Simulation summary

compound; symmetry; experimental value; method; result
LiNbO3-type MgTiO3; -; -; r²SCAN; "optical permittivity ε_opt 4.69; min. optical phonon freq. (Γ point) 250 cm-1; wavenumber of the highest vibrational mode at the Brillouin zone center with TO–LO splitting 834 cm-1; average frequency of the IR-active modes 306 cm-1"
tetragonal Li2MgTiO4; I-4; -; r²SCAN; "optical permittivity ε_opt 3.09; min. optical phonon freq. (Γ point) 253 cm-1; wavenumber of the highest vibrational mode at the Brillouin zone center with TO–LO splitting 842 cm-1"
orthorhombic TlSCN; Pbcm; -; r²SCAN; optical permittivity ε_opt 4.67
cubic Li2AgSb; F-43m; -; r²SCAN; "optical permittivity ε_opt 15.43; min. optical phonon freq. (Γ point) 107 cm-1; wavenumber of the highest vibrational mode at the Brillouin zone center with TO–LO splitting 305 cm-1; average frequency of the IR-active modes 149 cm-1"
orthorhombic NaLiSO4; P212121; -; r²SCAN; "optical permittivity ε_opt 2.21; lowest optic-mode frequency ω_opt,min 61 cm-1; wavenumber of the highest vibrational mode at the Brillouin zone center with TO–LO splitting 1237 cm-1; polar coupling factor 1/ε(∞) − 1/ε(0) 0.271"
tetragonal Ba4P2O; I4mm; -; r²SCAN; optical permittivity ε_opt 7.33
α-Sr2V2O7; P-1; -; r²SCAN; "optical permittivity ε_opt 3.42; lowest optic-mode frequency ω_opt,min 46 cm-1; wavenumber of the highest vibrational mode at the Brillouin zone center with TO–LO splitting 970 cm-1; polar coupling factor 1/ε(∞) − 1/ε(0) 0.197"
orthorhombic LiDySiO4; Pnma; -; r²SCAN; "optical permittivity ε_opt 3.02; lowest optic-mode frequency ω_opt,min -42 cm-1; wavenumber of the highest vibrational mode at the Brillouin zone center with TO–LO splitting 1069 cm-1"
orthorhombic BaMgS2; Cmc21; -; r²SCAN; optical permittivity ε_opt 4.41
Na4Al3Si3O12Cl; P63; -; r²SCAN; "optical permittivity ε_opt 2.08; min. optical phonon freq. (Γ point) 45 cm-1; wavenumber of the highest vibrational mode at the Brillouin zone center with TO–LO splitting 1144 cm-1; average frequency of the IR-active modes 193 cm-1"
tetragonal BaPbF4; P4/mmm; -; HSE; "optical permittivity ε_opt 2.58; lowest optic-mode frequency ω_opt,min -17 cm-1; highest phonon frequency 332 cm-1"
tetragonal La2MoO6; I41/acd; -; r²SCAN; "optical permittivity ε_opt 4.21; min. optical phonon freq. (Γ point) 51 cm-1; wavenumber of the highest vibrational mode at the Brillouin zone center with TO–LO splitting 916 cm-1"
orthorhombic Sc2Cr3O12; Pbcn; -; r²SCAN; "optical permittivity ε_opt 3.63; lowest optic-mode frequency ω_opt,min 24 cm-1; wavenumber of the highest vibrational mode at the Brillouin zone center with TO–LO splitting 1066 cm-1; largest principal value of Z*(Sc) 6.15 e; largest principal refractive index 1.93"
LiZnP; P63mc; -; r²SCAN; optical permittivity ε_opt 9.85
orthorhombic TlF; Pmmn; -; r²SCAN; optical permittivity ε_opt 4.32
zinc-blende CuCl; -; electronic permittivity = 3.57 (square of refractive index); r²SCAN; "optical permittivity ε_opt 4.50; min. optical phonon freq. (Γ point) 156 cm-1; wavenumber of the highest vibrational mode at the Brillouin zone center with TO–LO splitting 194 cm-1; average frequency of the IR-active modes 156 cm-1"
rhombohedral PbBi2S4; R-3m; -; r²SCAN; optical permittivity ε_opt 12.21
monoclinic K3Sc2V3O12; C2/c; -; r²SCAN; "optical permittivity ε_opt 3.56; lowest optic-mode frequency ω_opt,min 63 cm-1; wavenumber of the highest vibrational mode at the Brillouin zone center with TO–LO splitting 1000 cm-1; width of the negative-permittivity region between 770 and 1250 cm⁻¹ 28 cm-1"
monoclinic NdNbO4; P21/c; -; r²SCAN; "optical permittivity ε_opt 4.87; min. optical phonon freq. (Γ point) 60 cm-1; wavenumber of the highest vibrational mode at the Brillouin zone center with TO–LO splitting 843 cm-1; average frequency of the IR-active modes 182 cm-1"
tetragonal PbIF; P4/nmm; -; HSE06+D3; "optical permittivity ε_opt 5.56; min. optical phonon freq. (Γ point) 39 cm-1; wavenumber of the highest vibrational mode at the Brillouin zone center with TO–LO splitting 340 cm-1; minimum eigenvalue of the static dielectric tensor 12.07"
monoclinic K2W4O13; C2; -; r²SCAN; "optical permittivity ε_opt 3.70; min. optical phonon freq. (Γ point) 65 cm-1; wavenumber of the highest vibrational mode at the Brillouin zone center with TO–LO splitting 984 cm-1; average frequency of the IR-active modes 208 cm-1"
rhombohedral Ba(IO3)2; R3; -; r²SCAN; "optical permittivity ε_opt 3.31; min. optical phonon freq. (Γ point) 55 cm-1; wavenumber of the highest vibrational mode at the Brillouin zone center with TO–LO splitting 820 cm-1; average frequency of the IR-active modes 76 cm-1"
orthorhombic Ca2Ga2O5; Ima2; -; r²SCAN; "optical permittivity ε_opt 3.62; lowest optic-mode frequency ω_opt,min 114 cm-1; wavenumber of the highest vibrational mode at the Brillouin zone center with TO–LO splitting 757 cm-1; polar coupling factor 1/ε(∞) − 1/ε(0) 0.202"
NaBeAlN2; P2/m; -; r²SCAN; "optical permittivity ε_opt 4.04; min. optical phonon freq. (Γ point) 132 cm-1; wavenumber of the highest vibrational mode at the Brillouin zone center with TO–LO splitting 1005 cm-1; average frequency of the IR-active modes 228 cm-1"
trigonal Sr2LaN2Cl; P-3m1; -; r²SCAN; "optical permittivity ε_opt 5.47; min. optical phonon freq. (Γ point) -41 cm-1; wavenumber of the highest vibrational mode at the Brillouin zone center with TO–LO splitting 469 cm-1"
monoclinic ZrSnS4; P2/m; -; r²SCAN; optical permittivity ε_opt 8.00
Sr2O(CO3); Amm2; -; r²SCAN; "optical permittivity ε_opt 2.96; min. optical phonon freq. (Γ point) 51 cm-1; wavenumber of the highest vibrational mode at the Brillouin zone center with TO–LO splitting 1540 cm-1; average frequency of the IR-active modes 55 cm-1"
Tl2ZnTe2; Ibam; -; r²SCAN; optical permittivity ε_opt 10.69
triclinic NaAgAs2S4; P1; -; r²SCAN; "optical permittivity ε_opt 8.10; min. optical phonon freq. (Γ point) 39 cm-1; wavenumber of the highest vibrational mode at the Brillouin zone center with TO–LO splitting 388 cm-1; average frequency of the IR-active modes 77 cm-1"
RbHClF; R3m; -; r²SCAN; "optical permittivity ε_opt 1.89; min. optical phonon freq. (Γ point) 90 cm-1; wavenumber of the highest vibrational mode at the Brillouin zone center with TO–LO splitting 2676 cm-1; average frequency of the IR-active modes 104 cm-1"
monoclinic LiGa(CN2)2; C2/m; -; r²SCAN; optical permittivity ε_opt 3.86
orthorhombic PbMgSe2; Pmn21; -; r²SCAN; optical permittivity ε_opt 9.82